{"compound": "gaseous W(CO)2", "system": "name: dicarbonyltungsten", "method": "CCSD(T)//ωB97X-D3(BJ)", "remark": "not checked against measurements", "vertical ionization energy [eV]": 7.58, "vertical electron affinity [eV]": 1.72, "adiabatic electron affinity [eV]": 1.79, "anion vertical electron detachment energy (VEDE) [eV]": 1.79}
{"compound": "bilayer of a-HfO2 on top of a-SiO2", "system": "Hf atom (bonded to 6 O at 1.95 to 2.59 Å; 4.6 Å from the defect's centre; 1.7 Å into the amorphous HfO2 from the interface) at interstitial H (charge +1; 1.7 Å into the amorphous SiO2 from the interface) in a stack", "method": "PBEsol ΔSCF on HSE06 geometries", "remark": "atoms' shifts narrowly missed their lab check; one small model of the interface; the frozen core made Hf's shifts 21% too large in test molecules", "change in the same atom's Hf 4f binding energy on introducing the defect [eV]": 0.29, "initial-state part of the defect-induced Hf 4f BE shift (same atom, with vs. without the defect) [eV]": 0.31, "Hf 4f ΔBE, final-state part (with defect minus without, same atom) [eV]": -0.02}
{"compound": "amorphous InGaZnO4 of low density (5.24 g/cm³)", "system": "O atom (bonded to 2 In and 1 Zn; 3.76 Å from the defect) at an O vacancy (charge +2; the missing O was bonded to 1 In, 1 Ga and 1 Zn; nearest metals Zn at 2.2 Å, Ga at 3.0 Å, Zn at 3.4 Å, In at 3.4 Å and Zn at 3.4 Å)", "method": "r2SCAN", "remark": "such values missed their lab check; a learned potential made the glass; the structure isn't a minimum in HSE06; includes a lasting rearrangement of the glass", "¹⁷O NMR quadrupolar coupling parameter C_Q [MHz]": 4.67, "EFG asymmetry parameter η": 0.49}
{"compound": "Al", "space_group": "Fm-3m", "system": "Ti on Al's site, 108-site supercell", "method": "r2SCAN", "Ti Bader charge [e]": 0.92, "d_min(Ti-Al) [angstrom]": 2.80, "Ti off-site displacement [angstrom]": 0.00, "coordination number of Ti": 12, "trace of the relaxation volume tensor [Å3]": 0.8, "isotropic part of the elastic dipole tensor [eV]": 0.5}
{"compound": "porous carbon-doped oxide (SiCOH) with a methyl-to-silicon ratio of 2:3 (Si27C18O45H54 supercell)", "system": "one N2 molecule, at the minimum-energy site of one simulation cell, centre 2.96 Å from the closest atom of the guest-free glass, closest contact N···H = 2.82 Å", "method": "r2SCAN on r2SCAN+rVV10 geometries", "remark": "not checked against measurements; the glass is a bond-switching model", "solution energy (relative to the free gas, negative if bound) [eV]": -0.06}
{"compound": "CHCHCHC* dissociation into CHCHC* and CH* on O-precovered Ru(0001) (11.8 O/nm²)", "system": "periodic surface cell of 1.02 square nanometres", "method": "rev-vdW-DF2", "remark": "this method missed its lab check on clean surfaces' barriers; the layer rearranges into a higher form than its reference, and a lower one may exist", "activation barrier for the back reaction starting from separately adsorbed products [eV]": 0.85}
{"compound": "vacuum-separated Hf0.5Zr0.5O2 (011) slab containing 8 cation layers and constructed from the monoclinic structure (space group P21/c)", "system": "alternating Hf/Zr planes, under -3% in-plane biaxial strain, no adsorbates", "method": "r2SCAN+rVV10", "remark": "not checked against measurements", "mean Bader charge of the cations in cation layer 1 from the higher-vacuum-level face [e]": 2.58, "mean Bader charge of the cations in cation layer 2 from the higher-vacuum-level face [e]": 2.62, "mean Bader charge of the cations in cation layer 3 from the higher-vacuum-level face [e]": 2.66, "mean Bader charge of the cations in cation layer 4 from the higher-vacuum-level face [e]": 2.65, "mean Bader charge of the cations in cation layer 5 from the higher-vacuum-level face [e]": 2.65, "mean Bader charge of the cations in cation layer 6 from the higher-vacuum-level face [e]": 2.66}
{"compound": "first intermediate in the aqueous cleavage of the Ge-O bond of Ge(OH)2F-OGe(OH)3 (a cluster model of GeO2) by F⁻", "system": "3 further explicit waters, etchant at 1 mol/L, associative path; at this point: adduct", "method": "ωB97M-V/SMD//B3LYP-D4", "Wiberg bond index (WBI) for the Ge-O bond to the departing group": 0.71, "intrinsic atomic orbital partial charge on the central germanium atom [e]": 1.79, "IAO atomic charge on the departing O atom [e]": -0.94}
{"compound": "4H-SiC", "system": "F_i–O_i center, most stable configuration of each charge state", "method": "DD-r2SCAN", "remark": "not checked against measurements", "relaxation volume ΔV_rel of the +1 charge state, Fermi energy at the valence band edge [Å3]": 16.4, "relaxation volume for q = +1, EF at the CBM [Å3]": 16.9, "biaxial strain coefficient of the formation energy ((001) plane, tensile strain positive) in charge state +1, Fermi energy at the valence-band maximum [meV/%]": -453, "dE_f/dε for uniaxial stress ∥ [100] (ε > 0 in tension, q = +1, EF = E_VBM, min. over orientations) [meV/%]": -210, "upper limit over orientations of the formation energy vs. tensile strain slope, uniaxial stress along [100], charge +1, Fermi energy at the valence band edge [meV/%]": -123}
{"compound": "α-cristobalite SiO2(101) with single silanols (one OH per surface Si) at 4.9 per nm²", "system": "reaction O-Hf(C5H5)(NMe2)2* + O → O-Hf(C5H5)(NMe2)(NMeCH2)* + OH (hydrogen abstraction by a radical; following O-H* + HfCp(NMe2)3 → O-Hf(C5H5)(NMe2)2* + HNMe2; the grafted Hf is bonded to one O of the surface), 1.63 nm² simulation cell", "method": "HSE06-D3(BJ)//r2SCAN+rVV10", "remark": "not checked against measurements", "ΔE_rxn from the separated reactants to the separated products [eV]": -0.51, "reaction energy for the lowest-energy site found, between separated reactants and separated products [eV]": -0.57}
{"compound": "bcc Mo(110) / 4 atomic planes of CsCl-type RuAl(110) / bcc Mo(110) junction", "system": "stack given from the bottom up, 4/2/4 in-plane cell matching, maximum strain 2.8%, parallel close-packed rows", "method": "LAK + Landauer transport", "remark": "the same calculation in r2SCAN missed its lab check on sharp joins of pure metals; an idealized interface", "areal resistance [fΩ m²]": 6.19, "electron reflection coefficient R (mean) [%]": 88.1, "areal Landauer conductance [×10¹⁵ S/m²]": 0.1423}
{"compound": "initial complex formed between WCl5 and HCOOH in the gas phase before protolytic cleavage to W(HCOO)Cl4 and HCl", "system": "multiplicity = 2", "method": "PBE0-D3(BJ)//ωB97X-D3(BJ)", "remark": "not checked against measurements; strong spin-orbit coupling is left out", "H_rel (298 K, separated reactants as zero) [kJ mol⁻¹]": -82.0}